DFT results

formula & space group & case & method & overpotential for the oxygen evolution reaction (OER) [V] & ΔG_O* − ΔG_OH* [eV] & free energy of adsorption ΔG$_{ads}$ of OH [eV] \\
\hline
Mn$_5$O$_8$ & C2/m & face: (1 0 0) & r2SCAN+U & 0.59 & 1.82 & 0.73 \\
V$_2$Ni$_2$O$_7$ & P2$_1$/c & u: Ni 5 & r2SCAN+U with 5 eV on Ni & 1.15 & 2.35 & 2.38 \\
monoclinic WNiO$_4$ & - & u: Ni 0.9 & r2SCAN+U with 0.9 eV on Ni & 0.81 & 2.04 & 1.84 \\